At the optB88-vdW//r2SCAN+rVV10 level, the reaction N-H* + Hf(MeCp)2Me(OMe) → N-Hf(MeCp)2(OMe)* + CH4 (Hf(MeCp)2Me(OMe) = methoxo(methyl)bis(methylcyclopentadienyl)hafnium) at a full inhibitor layer of acetylacetone (enol) (bound by Hacac + NH2* → C5H7O2* + NH3; 3.4 per nm²) on amorphous Si₃N₄ with 4.3×10¹⁴ cm⁻² NH₂ and 4.3×10¹⁴ cm⁻² NH (1.16 nm² cell) (remark: not checked against measurements; from a constrained structure, not a true saddle; its edge-sharing tetrahedra may be unusually reactive; one patch of a glass that a learned potential made; the slab has a lower form) shows a ΔETS (vs. separated reactants) of 6.78 eV, a surface reaction barrier starting from the adsorbed state of 7.79 eV and a ΔETS, inhibited minus uninhibited surface, each at its best site of 6.93 eV. At the r2SCAN+rVV10 level, the reaction O-H* + MoOCl4 → O-MoOCl3* + HCl at a full inhibitor layer of (dimethylamino)trimethylsilane (bound by SiMe3(NMe2) + H* → SiC3H9* + C2H7N; 2.8 per nm²), less one molecule per cell, on a-SiO₂ (4.1 OH/nm²) (1.45 nm² cell) (remark: not checked against measurements; one patch of a glass that a learned potential made; the slab has a lower form) shows a ΔETS (vs. separated reactants) of 0.31 eV, a surface reaction barrier starting from the adsorbed state of 0.94 eV, a ΔETS, inhibited minus uninhibited surface, each at its best site of 0.75 eV, a reaction energy before product desorption, relative to the separated reactants of -0.14 eV and a ΔE_rxn (separated reactants → separated products) of 0.17 eV. At the r2SCAN+rVV10 level, the reaction [C2H3O2]* + HfCl4 → Cl* + [C2H3O2]HfCl3* at a full inhibitor layer of acetic acid (bound by AcOH + OH* → C2H3O2* + H2O; 5.7 per nm²), less one molecule per cell, on wz-CoO(0001) with 5.7 bridging OH nm⁻², as a model of the native oxide on cobalt (1.40 nm² cell) (remark: not checked against measurements; from a constrained structure, not a true saddle; the constraint may raise the top) shows a ΔETS (vs. separated reactants) of -0.63 eV and a surface reaction barrier starting from the adsorbed state of 1.53 eV. According to r2SCAN+rVV10, the reaction HfCl4 → HfCl3* + Cl* at a full inhibitor layer of butyltrihydroxysilane (bound by Si(nBu)(OH)3 → SiC4H11O3* + ½ H2; 5.4 per nm²) on bare W(110) (1.48 nm² cell) (remark: not checked against measurements; the inhibitors move aside, over an unknown barrier; the top may be a constrained point on the way into the layer) has a ΔETS (vs. separated reactants) of 2.97 eV and a ΔETS, inhibited minus uninhibited surface, each at its best site of 5.99 eV. At the rev-vdW-DF2//r2SCAN+rVV10 level, the reaction Ru(EtCp)(dmpd) → C14H19Ru* + H* (by C-H scission; Ru(EtCp)(dmpd) = (2,4-dimethylpentadienyl)(ethylcyclopentadienyl)ruthenium) at a full inhibitor layer of aniline (bound by aniline → C6H6N* + ½ H2; 1.9 per nm²), less one molecule per cell, on clean Ru(0001) surface (1.57 nm² cell) (remark: not checked against measurements) shows a ΔETS (vs. separated reactants) of -0.89 eV, a surface reaction barrier starting from the adsorbed state of 0.17 eV, a ΔETS, inhibited minus uninhibited surface, each at its best site of 0.27 eV and a reaction energy before product desorption, relative to the separated reactants of -1.71 eV. According to ωB97M-V//r2SCAN+rVV10, the reaction O-H* + Ru(tmm)(CO)3 → O-Ru(CO)3(tmm·H)* (Ru(tmm)(CO)3 = tricarbonyl(trimethylenemethane)ruthenium) at a full inhibitor layer of ethanol (bound by EtOH + OH* → C2H5O* + H2O; 5.4 per nm²), less one molecule per cell, on a-Al₂O₃ (7.2 OH/nm²) (1.11 nm² cell) (remark: not checked against measurements; one patch of a glass that a learned potential made; the slab has a lower form) has a ΔETS (vs. separated reactants) of 2.44 eV, a surface reaction barrier starting from the adsorbed state of 3.23 eV, a ΔETS, inhibited minus uninhibited surface, each at its best site of 1.80 eV and a reaction energy before product desorption, relative to the separated reactants of 1.55 eV. At the optB88-vdW//r2SCAN+rVV10 level, the reaction OctPO3H2 → C8H18O3P* + H* (by C-H scission; OctPO3H2 = octylphosphonic acid) on clean Mo(110) surface (1.54 nm² cell) (remark: r2SCAN+rVV10 missed its lab check on barriers) shows a ΔETS (vs. separated reactants) of -1.45 eV. According to rev-vdW-DF2//r2SCAN+rVV10, the reaction Hf(NEtMe)4 → Hf(NEtMe)3* + NEtMe* (Hf(NEtMe)4 = tetrakis(ethylmethylamido)hafnium) on bare amorphous HfO2 (1.19 nm² cell) (remark: r2SCAN+rVV10 missed its lab check on barriers; crowded by its periodic images; one patch of a glass that a learned potential made) has a ΔETS (vs. separated reactants) of -2.73 eV. At the r2SCAN+rVV10 level, the reaction Ta(NMe2)5 → C10H29N5Ta* + H* (by C-H scission; Ta(NMe2)5 = pentakis(dimethylamido)tantalum) at a full inhibitor layer of butanethiol (bound by BuSH → C4H9S* + ½ H2; 6.1 per nm²) on bare Cu(111) (1.48 nm² cell) (remark: not checked against measurements; a surface atom is drawn up, over an unknown barrier; from a constrained structure, not a true saddle) shows a ΔETS (vs. separated reactants) of 4.92 eV, a surface reaction barrier starting from the adsorbed state of 5.42 eV and a ΔETS, inhibited minus uninhibited surface, each at its best site of 5.57 eV. According to optB88-vdW//r2SCAN+rVV10, the reaction MoCp2H2 → MoH2(C5H5)* + C5H5* (MoCp2H2 = bis(cyclopentadienyl)dihydridomolybdenum) at a full inhibitor layer of bis(dimethylamino)dimethylsilane (bound by SiMe2(NMe2)2 → SiC4H12N* + C2H6N*; 1.1 per nm²) on bare TiN(100) (1.78 nm² cell) (remark: not checked against measurements) has a ΔETS (vs. separated reactants) of 1.52 eV, a ΔETS, inhibited minus uninhibited surface, each at its best site of 3.47 eV and a reaction energy before product desorption, relative to the separated reactants of -0.11 eV.